First-principles data

We ran PET-OMat-S (machine-learned potential) on AuNiPdSn (space group P3m1) (ε$_{biax}$ = -3% in the (11$\bar{2}$0) plane, all other strains zero) and found that its E$_{strain}$ is 26.16 meV per atom and its average in-plane stress (tensile positive) is -8.231 GPa.